Calculated properties

crystal, space group, case, functional, result
RuGa2, Fddd, +2.25% isotropic strain within the (001) plane, r2SCAN, maximum distance from Ga to its first-shell neighbors 2.865 angstrom; out-of-plane strain normal to (001) -1.374 %
Sc2GaN3, Immm, +2.4% isotropic strain within the (001) plane, r2SCAN, maximum distance from Ga to its first-shell neighbors 2.300 angstrom; out-of-plane strain normal to (001) -1.048 %
Y3GaO6, Cmc21, at 12 GPa, HSE06, maximum distance from Ga to its first-shell neighbors 1.853 angstrom; volume change -6.712 %